DFT results

TiNb₂S₆ (titanium niobium sulfide) [P6₃/mcm, hexagonal] by r2SCAN+rVV10 -> shear modulus 31 GPa, elastic modulus (E) 76 GPa
BeV₂O₆ (beryllium vanadium oxide) [P1̄, triclinic], element: O by r2SCAN+U -> formation energy of a surface O vacancy 4.96 eV
Fe-Pd compound Fe₇Pd₃ [C2/m, monoclinic] by r2SCAN meta-GGA -> volume per atom 13.0 Å³ per atom
LaHfTaO₆ (lanthanum hafnium tantalum oxide) [Pna2₁, orthorhombic] by r2SCAN+rVV10 -> density ρ 8.26 g/cc, formation energy ΔE_cp relative to the most competing phases 3 meV per atom, cohesive energy (E_coh) 7.70 eV atom⁻¹
double perovskite SnMgLa₂O₆ by r2SCAN+rVV10 -> shear modulus 80 GPa, elastic modulus (E) 204 GPa
MgIn6Ti(BO3)8 [R-3] by r2SCAN meta-GGA -> volume per atom 10.2 Å³ per atom
beta-SnSe [Cmcm] by HSE06 hybrid DFT -> calculated smallest direct gap 0.72 eV, calculated band gap with SOC 0.47 eV; vs measured: SnSe (Pnma): smallest direct gap = 1.3 eV; SnSe (orthorhombic distorted rock salt): band gap = 0.9 eV (300 K, indirect)
MgHg₂Te₃ (magnesium mercury telluride) [P3m1, trigonal] by evGW0 from r2SCAN -> minimum vertical QP gap in eigenvalue-only self-consistent GW with fixed W (evGW0) 0.62 eV
Cs-Fe-Co-Ga compound CsFe₁₄Co₁₂Ga₄ [P4/mmm, tetragonal] by r2SCAN meta-GGA -> E_form -0.14 eV atom⁻¹
CdLi₂As₄O₁₂ [R3̄, rhombohedral] by HISS -> band gap calculated with HISS 6.15 eV, calculated HISS minimum direct gap minus fundamental gap 0.11 eV
Zr2Cd3 [I4/mmm], (001) surface by r2SCAN meta-GGA -> work function Φ 3.65 eV
MgInF₃ (magnesium indium fluoride) [Pm3̄m, cubic] by HSE06 hybrid DFT -> calculated band gap E_g 3.67 eV